| Compound | Space group | Case | Functional | Result |
|---|---|---|---|---|
| Mg3Au4In4 | Immm, No. 71 | - | DFT-r2SCAN | real part of the dielectric constant at a wavelength of 633 nm -27; imaginary dielectric function ε_2(633 nm) 16 |
| Ba14Cu2In4N7 | P2/m | - | r2SCAN+rVV10 | ΔE_f -0.6 eV per atom |
| TiRu5Ga4 | P4/mmm, No. 123 | - | DFT-r2SCAN | C11 355 GPa; C12 159 GPa; C13 163 GPa; C33 354 GPa; C44 112 GPa; C66 119 GPa |
| Cs2PbNb6Cl18 | R-3, No. 148 | - | r2SCAN+rVV10 | E_hull 0.0 meV/atom; E_coh 4.30 eV per atom; volumetric mass density 4.11 g/cm³; formation energy per atom including spin-orbit coupling -1.739 eV per atom |
| Na3In3SnS8 | R-3m, No. 166 | - | DFT-r2SCAN | K_0 46 GPa |
| Ta6Mo2Rh | C2/m, No. 12 | - | DFT-r2SCAN | unscreened Drude ħω_p 4.36 eV; smallest principal Drude plasma energy ħω_p 3.72 eV; lowest plasmon frequency 22.79 eV; solar absorptance α_s (opaque) 37 %; visible light transmission (VLT) through a 10 nm film 13 %; hyperbolic spectral bandwidth Δ(ħω) 0.00 eV |
| AlSiS | R-3m, No. 166 | - | r2SCAN+rVV10 | mean Bader charge on aluminum atoms 2.16 e; mean Bader charge on silicon atoms -0.59 e; mean Bader charge on sulfur atoms -1.57 e |
| Cs2PBr5 | I4mm, No. 107 | - | DFT-HSE06 | computed minimum vertical gap between the valence and conduction bands 3.36 eV; computed fundamental gap including spin–orbit effects 3.07 eV |
| K3GdTe2O9 | P63/mmc | - | DFT-r2SCAN | on-site magnetic moment m_Gd 6.84 μB |
| Hf6ON2 | P-31m | - | DFT-r2SCAN | mean Hf Bader volume 17.4 Å^3; mean O Bader volume 10.3 Å^3; mean N Bader volume 11.5 Å^3 |
| La5PdIn4 | P4/mmm, No. 123 | - | DFT-r2SCAN | electronic DOS at the Fermi energy 0.72 per eV per atom |
| MoNi2Rh | I-4m2, No. 119 | - | DFT-r2SCAN | ρλ product along the least favorable axis 10.6 ×10⁻¹⁶ Ω m² |
| C18H16Cl2N4Pd | P-1, No. 2 | - | r2SCAN+rVV10 | mean Bader charge on nitrogen atoms -1.32 e; mean Bader charge on hydrogen atoms 0.09 e; mean Bader charge on palladium atoms 0.74 e; mean Bader charge on carbon atoms 0.23 e; mean Bader charge on chlorine atoms -0.56 e |
| LaYW2C3 | Cm | - | DFT-r2SCAN | electronic DOS at the Fermi energy 0.25 per eV per atom |
| MgIn2Sn5 | Imm2, No. 44 | - | DFT-r2SCAN | Im ε_inter at ħω = 0.5 eV 250; Im ε_inter at ħω = 0.75 eV 119; Im ε_inter at ħω = 1 eV 74; Im ε_inter at ħω = 1.25 eV 59; Im ε_inter at ħω = 1.5 eV 42; Im ε_inter at ħω = 2 eV 21 |
| MnWO3Cl2 | Cmcm, No. 63 | - | r2SCAN+U shifted to the HSE06 gap | RI at 589 nm (along a) 2.05; refractive index n along [010] at λ = 589 nm 2.00; real part of the refractive index for E ∥ c at 589 nm 2.13 |
| Fr2CdBr2Cl2 | I4/mmm, No. 139 | - | r2SCAN+rVV10 | Cd 4d orbital occupancy per atom 10; barycentre of the filled part of the Cd 4d band referenced to the valence band edge E_v -6.73 eV; Br 4p orbital occupancy per atom 5.7; barycentre of the filled part of the Br 4p band referenced to the valence band edge E_v -0.58 eV; Cl 3p orbital occupancy per atom 5.7; barycentre of the filled part of the Cl 3p band referenced to the valence band edge E_v -1.38 eV |
| Mg3NiGa3 | C2/m, No. 12 | - | DFT-r2SCAN | C11 127 GPa; C12 44.0 GPa; C13 41.8 GPa; C22 91.6 GPa; C23 55.5 GPa; C33 103 GPa |
| Ga4SnBi | F-43m, No. 216 | 119Sn Mössbauer effect | DFT-r2SCAN | δ_IS (Sn, rel. to CaSnO3 or SnO2) 3.12 mm/s; Mössbauer quadrupole splitting of tin 0.00 mm/s |
| Ba2Pd3Si5 | Ibam, No. 72 | - | DFT-r2SCAN | volume-normalized absorption cross section of a small nanosphere in water (400–700 nm) 22 μm²/μm³; volume-normalized absorption cross section of a small nanosphere in water (700–1350 nm) 7.4 μm²/μm³ |
| Sr3CrN4 | Pbca, No. 61 | - | DFT-r2SCAN | shear modulus 36.1 GPa; modulus of elasticity 92.8 GPa; Poisson ratio (ν) 0.29; volumetric mass density 4.51 g/cm³; bulk modulus under hydrostatic loading 70.8 GPa; Ranganathan–Ostoja-Starzewski anisotropy index 0.60 |
| YPtIn4 | Cmcm, No. 63 | - | DFT-r2SCAN | unscreened Drude ħω_p 4.21 eV; smallest principal Drude plasma energy ħω_p 3.16 eV; lowest plasmon frequency 12.15 eV; plasmonic quality factor −ε_1/ε_2 at 633 nm 0.15; solar absorptance α_s (opaque) 36 %; visible light transmission (VLT) through a 10 nm film 16 % |
| LiTaOsSi | F-43m, No. 216 | - | DFT-r2SCAN | electron effective mass 0.34 mₑ |
| ScPd6Cu5 | Cmmm, No. 65 | - | DFT-r2SCAN | K_0 164 GPa |